We ran r2SCAN+rVV10 on CuC₃N₃H₄Br (P1̄) and found that its rigid-layer exfoliation energy is 33.0 meV/Å^2, its bulk interlayer spacing is 3.87 Å and its shortest interlayer contact is 2.74 Å. When the (001) surface of CaF2 (Pnma) (ending in F over Ca) is calculated with r2SCAN, the surface energy γ is 0.7 J m⁻². When CaF2 (phase not stated) is measured, the surface energy is 0.45 J/m² (78 K). We ran r2SCAN with HSE06 band edges on Sᵢ in Al₂CS (P4̄m2) (defect formation energy minimized over growth conditions) (remark: further charges may be stable) and found that its formation energy at the VBM for charge state +3 is 3.15 eV and its formation energy at the VBM for charge state +2 is 2.96 eV. We ran r2SCAN with HSE06 band edges on B vacancy in PKU-5 (Al4B6O15) (site 9b at 0.18 0.04 0.31, in the growth that favours it most) and found that its formation energy at the VBM for charge state +2 is 2.77 eV, its formation energy at the VBM for charge state +1 is 3.19 eV, its formation energy at the VBM for charge state 0 is 5.40 eV, its formation energy at the VBM for charge state -1 is 7.92 eV, its formation energy at the VBM for charge state -2 is 11.48 eV and its formation energy at the VBM for charge state -3 is 16.02 eV.